According to r²SCAN, Ir₂MoTi₃ [#123] has a states at Fermi level with spin-orbit coupling of 0.64 per eV per atom. According to r2SCAN+rVV10, RhCa₆Te₂ [#189] has a states at Fermi level with spin-orbit coupling of 0.28 per eV per atom. According to r²SCAN, SnZnMg₂Sr [#107] has a states at Fermi level with spin-orbit coupling of 0.34 per eV per atom. According to r²SCAN, Au14SnAs [Amm2] has a states at Fermi level with spin-orbit coupling of 0.29 per eV per atom. According to r²SCAN, RhAuZn6 [Fmmm] has a states at Fermi level with spin-orbit coupling of 0.33 per eV per atom. At the r²SCAN level, IrRhLaGe₂ [#119] shows a states at Fermi level with spin-orbit coupling of 0.36 per eV per atom. At the r²SCAN level, Sn₂Pd₂LuLaLi₂ [#115] shows a states at Fermi level with spin-orbit coupling of 0.016 per eV per atom. At the r²SCAN level, Zn₆AuTi₅ [#71] shows a states at Fermi level with spin-orbit coupling of 0.39 per eV per atom. According to r²SCAN, MnW₂VB₄ [#25] has a states at Fermi level with spin-orbit coupling of 0.33 per eV per atom and a cohesive energy with spin-orbit coupling of 6.52 eV/atom. According to r2SCAN+rVV10, Ba3Pt2Sb4 [C2/m] has a states at Fermi level with spin-orbit coupling of 0.26 per eV per atom. At the r²SCAN level, Pu₃PO₃ [#148] shows a states at Fermi level with spin-orbit coupling of 1.01 per eV per atom. At the r²SCAN level, Pt₃Co₃Fe₂ [#47] shows a states at Fermi level with spin-orbit coupling of 0.50 per eV per atom and a cohesive energy with spin-orbit coupling of 5.02 eV/atom. At the r2SCAN+rVV10 level, AuBi2As [R-3m] shows a states at Fermi level with spin-orbit coupling of 0.44 per eV per atom. According to r²SCAN, Hf₃C₂ [#70] has a states at Fermi level with spin-orbit coupling of 0.28 per eV per atom and a cohesive energy with spin-orbit coupling of 7.59 eV/atom. At the r²SCAN level, Pt₃Mg [#139] shows a states at Fermi level with spin-orbit coupling of 0.75 per eV per atom and a cohesive energy with spin-orbit coupling of 4.86 eV/atom. At the r²SCAN level, Sn₇Hf₁₀ [#162] shows a states at Fermi level with spin-orbit coupling of 0.52 per eV per atom. At the r²SCAN level, Pt₃Si [#140] shows a states at Fermi level with spin-orbit coupling of 0.17 per eV per atom and a cohesive energy with spin-orbit coupling of 5.49 eV/atom. According to r²SCAN, GaZn₃Hf₂ [#25] has a states at Fermi level with spin-orbit coupling of 0.39 per eV per atom. According to r²SCAN, W₃V₂Ta₃ [#71] has a states at Fermi level with spin-orbit coupling of 0.79 per eV per atom and a cohesive energy with spin-orbit coupling of 6.88 eV/atom. At the r²SCAN level, Ta₂As [#58] shows a states at Fermi level with spin-orbit coupling of 0.39 per eV per atom. According to r²SCAN, AlAuTm [#62] has a states at Fermi level with spin-orbit coupling of 0.49 per eV per atom. According to r²SCAN, IrMg₈ [#139] has a states at Fermi level with spin-orbit coupling of 0.33 per eV per atom and a cohesive energy with spin-orbit coupling of 2.32 eV/atom. At the r²SCAN level, Cu₂Ir₂Ca₃Si₄ [#71] shows a states at Fermi level with spin-orbit coupling of 0.30 per eV per atom and a cohesive energy with spin-orbit coupling of 4.84 eV/atom. At the r²SCAN level, Sr4PaNp3N8 [R-3m] shows a states at Fermi level with spin-orbit coupling of 0.32 per eV per atom.